Simulation summary

| Compound | Symmetry | Functional | Remark | E_mix (ref. MgCdZn2S4 and MgCdZn2Se4, both P3m1) [meV per atom] |
|---|---|---|---|---|
| Mg3Cd3Zn6Se8S4 | Cm | DFT-PBE | doubtful: it includes the strain energy of another functional's geometry | 3.426 |
| Mg3Cd3Zn6Se11S | P31m, trigonal | DFT-PBE | doubtful: it includes the strain energy of another functional's geometry | 4.629 |